According to r²SCAN, Mg8Pd2Sn3 [Cmmm] has a number of electrons in occupied 4d states per Pd atom of 9.7, an occupied Pd 4d band center relative to the Fermi level of -3.35 eV, a number of electrons in occupied 5s states per Sn atom of 1.8, an occupied Sn 5s band center relative to the Fermi level of -7.28 eV, a number of electrons in occupied 5p states per Sn atom of 3.7 and an occupied Sn 5p band center relative to the Fermi level of -2.59 eV.

At the r²SCAN level, TiGeO4 [P21/c] shows a number of electrons in occupied 3d states per Ti atom of 1.9, a normalized first moment of the occupied Ti 3d projected density of states about the VBM of -3.85 eV, a number of electrons in occupied 4s states per Ge atom of 0.6, a normalized first moment of the occupied Ge 4s projected density of states about the VBM of -8.12 eV, a number of electrons in occupied 4p states per Ge atom of 0.9 and a normalized first moment of the occupied Ge 4p projected density of states about the VBM of -5.19 eV.

According to r²SCAN, Ag₆In₃Zn [P2₁/m] has a number of electrons in occupied 5p states per In atom of 2.5 and an occupied In 5p band center relative to the Fermi level of -3.45 eV.

At the r2SCAN+U level, kamchatkite ClCu₃KO₉S₂ [Pnma] shows a number of electrons in occupied 3p states per K atom of 6.0, a normalized first moment of the occupied K 3p projected density of states about the VBM of -11.51 eV, a number of electrons in occupied 3d states per Cu atom of 9.2, a normalized first moment of the occupied Cu 3d projected density of states about the VBM of -3.16 eV, a number of electrons in occupied 3p states per S atom of 1.2 and a normalized first moment of the occupied S 3p projected density of states about the VBM of -6.63 eV.

According to r2SCAN+rVV10, C19H14Cl2O3 [P21] has a number of electrons in occupied 3p states per Cl atom of 5.1 and a normalized first moment of the occupied Cl 3p projected density of states about the VBM of -3.11 eV.

According to r²SCAN, B₂N₃Ni₂Y₃ [I4/mmm] has a number of electrons in occupied 2p states per N atom of 4.1 and an occupied N 2p band center relative to the Fermi level of -4.10 eV.

According to r²SCAN, RaEuSi4N7 [P63mc] has a number of electrons in occupied 2p states per N atom of 4.5 and a normalized first moment of the occupied N 2p projected density of states about the VBM of -3.17 eV.

According to r2SCAN+rVV10, K2TbYSe4 [P2/m] has a number of electrons in occupied 3p states per K atom of 6.0, a normalized first moment of the occupied K 3p projected density of states about the VBM of -13.14 eV, a number of electrons in occupied 5d states per Tb atom of 1.8, a number of electrons in occupied 4d states per Y atom of 1.7, a number of electrons in occupied 4p states per Se atom of 4.9 and a normalized first moment of the occupied Se 4p projected density of states about the VBM of -1.56 eV.

According to r2SCAN+rVV10, C₈H₁₃CuN₅O₇ [P1̄] has a number of electrons in occupied 3d states per Cu atom of 9.2, a normalized first moment of the occupied Cu 3d projected density of states about the VBM of -1.84 eV, a number of electrons in occupied 2p states per C atom of 2.3, a normalized first moment of the occupied C 2p projected density of states about the VBM of -5.70 eV, a number of electrons in occupied 2p states per O atom of 4.9 and a normalized first moment of the occupied O 2p projected density of states about the VBM of -3.91 eV.

At the r²SCAN level, PtSc₃Sn₃ [C2/m] shows a number of electrons in occupied 3d states per Sc atom of 1.9, an occupied Sc 3d band center relative to the Fermi level of -1.72 eV, a number of electrons in occupied 5d states per Pt atom of 9.0, an occupied Pt 5d band center relative to the Fermi level of -3.87 eV, a number of electrons in occupied 5s states per Sn atom of 1.4 and an occupied Sn 5s band center relative to the Fermi level of -7.84 eV.

According to r²SCAN, Cu2PdGa [P4/mmm] has a number of electrons in occupied 3d states per Cu atom of 9.7, an occupied Cu 3d band center relative to the Fermi level of -3.20 eV, a number of electrons in occupied 4d states per Pd atom of 9.4, an occupied Pd 4d band center relative to the Fermi level of -3.78 eV, a number of electrons in occupied 4s states per Ga atom of 1.3 and an occupied Ga 4s band center relative to the Fermi level of -7.21 eV.

At the r2SCAN+rVV10 level, CaCl₈Li₂Zr [P1̄] shows a number of electrons in occupied 4d states per Zr atom of 2.4, a number of electrons in occupied 3p states per Cl atom of 5.6 and a normalized first moment of the occupied Cl 3p projected density of states about the VBM of -1.42 eV.